Simulation summary

the monoclinic LaBS₃(100) surface (space group P2₁/m) (film thickness 5.0 Å) was studied in LAK (remark: doubtful: it includes the strain energy of another functional's geometry), where its surface energy equals 0.25 J/m².
the monoclinic Na₃Fr₂Br₅(010) surface (space group C2/m) (film thickness 9.3 Å) was studied in r²SCAN, where its surface energy equals 0.21 J/m².
Within r²SCAN, the orthorhombic InCu₂(001) surface (space group Cmcm) (film thickness 4.3 Å) is found to have a surface energy of 0.99 J/m².
The (010) surface of CsGeTaS5 (space group P-1) (13.2 Å film) was studied in r²SCAN+D3(BJ)-ATM+SOC (remark: doubtful: it includes the strain energy of another functional's geometry), where its surface energy equals 0.32 J/m².
the orthorhombic Ni₅Si(001) surface (space group Pmmn) (film thickness 9.8 Å) was studied in MS-PBEl (remark: doubtful: it includes the strain energy of another functional's geometry), where its surface energy equals 2.47 J/m².
The (101) surface of MgLa2Cu2 (space group P4/mbm) (3.5 Å film) was studied in optPBE-vdW (remark: doubtful: it includes the strain energy of another functional's geometry), where its surface energy equals 1.08 J/m².
the tetragonal BiNiO₄(110) surface (space group I4₁md) (film thickness 7.1 Å) was studied in r²SCAN, where its surface energy equals 0.85 J/m².
Within r²SCAN+D3(BJ), the orthorhombic ZrSnS₃(010) surface (space group Pnma) (film thickness 5.5 Å) is found to have a surface energy of 0.76 J/m².